| Formula | Space group | Case | Theory | IP [eV] |
|---|---|---|---|---|
| HfSiC₂ | Pmc2₁, #26 | (010) surface, slab thickness = 18.6 Å | revTPSS | 3.57 |
| Sc₂Te₃ | P2₁/m, #11 | (010) surface, slab thickness = 10.1 Å | revTPSS | 5.30 |